compound	system	theory	remark	result
bare W(110) slab	reaction SiH3(NSi2H6) → SiH3* + NSi2H6* at a full inhibitor layer of butanethiol (bound by BuSH → C4H9S* + ½ H2; 6.1 per nm²), less one molecule per cell,, 1.48 nm² cell	r2SCAN+rVV10	not checked against measurements; other bonds change too; the inhibitors move aside, over an unknown barrier; the reference layer relaxed to a lower form; the top may be a constrained point on the way into the layer	transition-state level, with the zero of energy at the separated reactants 0.36 eV; shift of the transition-state energy by the inhibitor, inhibited less uninhibited surface, each at its best site 6.70 eV
amorphous HfO2 surface with an OH density of 6.7 nm⁻²	reaction O-H* + Hf(NO3)4 → O-Hf(NO3)3* + HNO3 at a full inhibitor layer of aniline (bound by aniline + OH* → C6H6N* + H2O; 4.2 per nm²), 1.19 nm² cell	optB88-vdW//r2SCAN+rVV10	not checked against measurements; a surface atom is drawn up, over an unknown barrier; from a constrained structure, not a true saddle; one patch of a glass that a learned potential made; the top may be a constrained point on the way into the layer	transition-state level, with the zero of energy at the separated reactants 0.99 eV; shift of the transition-state energy by the inhibitor, inhibited less uninhibited surface, each at its best site 2.51 eV
clean TiN (100) facet	reaction NiCp2 → Ni(C5H5)* + C5H5* (NiCp2 = bis(cyclopentadienyl)nickel) at a full inhibitor layer of butanethiol (bound by BuSH → C4H9S* + ½ H2; 5.6 per nm²), 1.78 nm² cell	rev-vdW-DF2//r2SCAN+rVV10	not checked against measurements; from a constrained structure, not a true saddle; the inhibitors move aside, over an unknown barrier; the reference layer relaxed to a lower form	transition-state level, with the zero of energy at the separated reactants 6.36 eV; Ea from the adsorbed state 6.71 eV; shift of the transition-state energy by the inhibitor, inhibited less uninhibited surface, each at its best site 7.87 eV
amorphous SiO2 surface with an OH density of 4.1 nm⁻²	reaction O-[C6H15Si]* + HfCl4 → O-HfCl3* + [C6H15Si]Cl at a full inhibitor layer of (tert-butyl)(dimethylamino)dimethylsilane (bound by SiMe2(tBu)(NMe2) + H* → SiC6H15* + C2H7N; 2.1 per nm²), less one molecule per cell,, 1.45 nm² cell	ωB97M-V//r2SCAN+rVV10	not checked against measurements; one patch of a glass that a learned potential made; the slab has a lower form	transition-state level, with the zero of energy at the separated reactants 0.90 eV; Ea from the adsorbed state 2.22 eV; energy change of reaction from isolated reactants to adsorbed products -0.42 eV; overall reaction energy, separated reactants to separated products 0.24 eV
bare Ru(0001)	reaction Cu(hfac)2 → Cu(hfac)* + hfac* (Cu(hfac)2 = bis(hexafluoroacetylacetonato)copper) at a full inhibitor layer of aniline (bound by aniline → C6H6N* + ½ H2; 1.9 per nm²), less one molecule per cell,, 1.57 nm² cell	rev-vdW-DF2//r2SCAN+rVV10	not checked against measurements; from a constrained structure, not a true saddle	transition-state level, with the zero of energy at the separated reactants -3.56 eV; shift of the transition-state energy by the inhibitor, inhibited less uninhibited surface, each at its best site 0.21 eV
bare Mo(110) slab	reaction MoF6 → MoF4* + F* + F* at a full inhibitor layer of (dimethylamino)trimethylsilane (bound by SiMe3(NMe2) → SiC5H14N* + ½ H2; 2.0 per nm²), less one molecule per cell,, 1.54 nm² cell	optB88-vdW//r2SCAN+rVV10	not checked against measurements; from a constrained structure, not a true saddle	transition-state level, with the zero of energy at the separated reactants -4.37 eV
bare Cu(111) slab	reaction Ru(tmm)(CO)3 → Ru(CO)3* + tmm* (Ru(tmm)(CO)3 = tricarbonyl(trimethylenemethane)ruthenium) at a full inhibitor layer of octylphosphonic acid (bound by OctPO3H2 → PC8H18O3* + ½ H2; 5.4 per nm²), less one molecule per cell,, 1.48 nm² cell	r2SCAN+rVV10	not checked against measurements; a surface atom is drawn up, over an unknown barrier; from a constrained structure, not a true saddle; its electronic state is in doubt; the inhibitors move aside, over an unknown barrier; the reference layer relaxed to a lower form	transition-state level, with the zero of energy at the separated reactants 3.54 eV; Ea from the adsorbed state 3.90 eV; shift of the transition-state energy by the inhibitor, inhibited less uninhibited surface, each at its best site 4.07 eV
non-crystalline RuO2 skin on Ru(0001) carrying 3.8 OH groups per nm² (native oxide of ruthenium, modelled)	reaction Ru(tmm)(CO)3 → Ru(tmm)(CO)2* + CO (Ru(tmm)(CO)3 = tricarbonyl(trimethylenemethane)ruthenium) at a full inhibitor layer of butylphosphonic acid (bound by BuPO3H2 + OH* → PC4H10O3* + H2O; 3.8 per nm²), less one molecule per cell,, 1.57 nm² cell	rev-vdW-DF2//r2SCAN+rVV10	not checked against measurements; from a constrained structure, not a true saddle; its electronic state is in doubt; one patch of a glass that a learned potential made; the reference layer relaxed to a lower form	transition-state level, with the zero of energy at the separated reactants 3.45 eV; Ea from the adsorbed state 3.96 eV; shift of the transition-state energy by the inhibitor, inhibited less uninhibited surface, each at its best site 2.86 eV
Cu2O(100) with 5.6 bridging OH per nm² (a model of copper's native oxide), carrying the product of Mo(cht)(CO)3 → Mo(cht)(CO)2* + CO	reaction Mo(cht)(CO)2* + H2 → Mo(cht)(CO)(H2)* + CO, 1.43 nm² cell	rev-vdW-DF2//r2SCAN+rVV10	not checked against measurements; an unconfirmed saddle	transition-state level, with the zero of energy at the separated reactants 1.13 eV
amorphous Al2O3 surface with an OH density of 7.2 nm⁻²	reaction O-H* + ZnEt2 → O-ZnEt* + C2H6 (ZnEt2 = diethylzinc) at a full inhibitor layer of aniline (bound by aniline + OH* → C6H6N* + H2O; 4.5 per nm²), 1.11 nm² cell	optB88-vdW//r2SCAN+rVV10	not checked against measurements; one patch of a glass that a learned potential made; the slab has a lower form	transition-state level, with the zero of energy at the separated reactants 1.51 eV; Ea from the adsorbed state 2.10 eV; shift of the transition-state energy by the inhibitor, inhibited less uninhibited surface, each at its best site 2.14 eV; energy change of reaction from isolated reactants to adsorbed products -1.10 eV; overall reaction energy, separated reactants to separated products -0.79 eV
amorphous Si3N4 with 4.3 NH2 and 4.3 NH per nm²	reaction N-H* + HfCp(NMe2)3 → N-Hf(C5H5)(NMe2)2* + HNMe2 (HfCp(NMe2)3 = (cyclopentadienyl)tris(dimethylamido)hafnium), 1.16 nm² cell	optB88-vdW//r2SCAN+rVV10	r2SCAN+rVV10 missed its lab check on barriers; its edge-sharing tetrahedra may be unusually reactive; one patch of a glass that a learned potential made; the slab has a lower form	transition-state level, with the zero of energy at the separated reactants -0.61 eV
amorphous Si2N2O with surface coverages of 1.7 nm⁻² for NH2, 3.4 nm⁻² for OH and 3.4 nm⁻² for NH	reaction O-H* + Hf(OtBu)4 → O-Hf(OtBu)3* + tBuOH (Hf(OtBu)4 = tetrakis(tert-butoxo)hafnium), 1.18 nm² cell	rev-vdW-DF2//r2SCAN+rVV10	r2SCAN+rVV10 missed its lab check on barriers; crowded by its periodic images; its edge-sharing tetrahedra may be unusually reactive; one patch of a glass that a learned potential made; the slab has a lower form	transition-state level, with the zero of energy at the separated reactants -0.72 eV
bare TaN(100) (cubic, distorted)	reaction [C2H3O2]* + Ta(NMe2)5 → NMe2* + [C2H3O2]Ta(NMe2)4* (Ta(NMe2)5 = pentakis(dimethylamido)tantalum) at a full inhibitor layer of acetic acid (bound by AcOH → C2H3O2* + ½ H2; 5.2 per nm²), less one molecule per cell,, 1.54 nm² cell	rev-vdW-DF2//r2SCAN+rVV10	not checked against measurements; from a constrained structure, not a true saddle; its electronic state is in doubt; the ideal slab's distortion is peculiar to this cell	transition-state level, with the zero of energy at the separated reactants 2.30 eV; Ea from the adsorbed state 3.23 eV